DFT results

- Pb2SeO4F2 (110) (C2/c), slab thickness = 8.7 Å: r2SCAN electron affinity 2.21 eV
- YLaPS (11-20) (R3m), slab thickness = 8.1 Å: HSEsol+SOC work function φ 2.82 eV
- Sc5Cu4Al (P4/mmm): HSE06 (remark: doubtful: it includes the strain energy of another functional's geometry) E_form -0.33 eV atom⁻¹
- ordered Rb0.5Na2.5As (Immm): MACE-MPA-0 (machine-learned potential) lowest optical-branch frequency at the BZ center (negative for an imaginary mode) 29.90 cm-1
- lead tin sulfide (Pb3SnS4) (R-3m), neutral tin self-interstitial (Sn_i), supercell size: 32 atoms, reference: pure elements: LDA (remark: doubtful: it includes the strain energy of another functional's geometry) formation energy E_f 1.77 eV
- AlSiO3 (P-31m): HSE06 theoretical bandgap energy 5.19 eV
- barium lanthanum selenide (BaLa2Se3) (P-3m1), sulfur incorporated on the selenium sublattice (S_Se) (next to 3 Ba and 3 La), on 1 of 12 sublattice sites: SevenNet-0 (machine-learned potential) energy of substitution -0.11 eV
- potassium chromium sulfide (KCr3S5) (C2/m), cadmium incorporated on the chromium sublattice (Cd_Cr) (site 1 of 4), on 1 of 12 sublattice sites: SCAN+rVV10 (remark: not the ground state) M_tot per cell 32 Bohr magnetons, largest local magnetic moment (spin contribution) 3.022 Bohr magnetons